Compound & Space group & System & Method & Result \\
\hline
YRhZn & - & (10-10)-oriented film, ≈12-Å-thick layer with the outermost Rh substituted by Co, indices in the ordered crystal's lattice basis & BEEF-vdW & average DOS within approximately ±0.2 eV of the Fermi level 0.485 states/eV per atom \\
MgYAu4Zn2 & - & (11-20)-oriented film, approximately 9 Å thick, with Cu on the outermost Au sites & HSE06 hybrid DFT & average DOS within approximately ±0.2 eV of the Fermi level 0.325 states/eV per atom \\
CdSn4Te5 & I4, tetragonal & - & r2SCAN meta-GGA & average DOS within approximately ±0.2 eV of the Fermi level 0.104 states/eV per atom \\
Sr5Sn2 & - & (001)-oriented film, approximately 8 Å thick, with Al on the outermost Sn sites & DFT (PBEsol) & average DOS within approximately ±0.2 eV of the Fermi level 0.996 states/eV per atom \\
CoNi2Cu & P4/mmm & - & DFT (PBEsol) & average DOS within approximately ±0.2 eV of the Fermi level 0.783 states/eV per atom; average vF 3.560 10⁵ m/s; spin polarization P close to the Fermi level -57.51 %; polycrystalline shear modulus in the Voigt-Reuss-Hill approximation 101.1 GPa; Young's modulus (Voigt–Reuss–Hill average) 262.2 GPa; elastic constant C11 382.5 GPa \\
SrZrPI & R3m & - & r2SCAN meta-GGA & average DOS within approximately ±0.2 eV of the Fermi level 0.378 states/eV per atom; average vF 1.578 10⁵ m/s \\
YRh2B2C & I4/mmm & (100) surface, 9.4 Å film & SCAN+rVV10 & average DOS within approximately ±0.2 eV of the Fermi level 0.275 states/eV per atom \\
Co4Ga3Al & P4/mmm & (110) surface, 4.0 Å film & r2SCAN meta-GGA & average DOS within approximately ±0.2 eV of the Fermi level 0.319 states/eV per atom; spin polarization P close to the Fermi level -20.60 %; maximum local spin moment 1.645 μ_B \\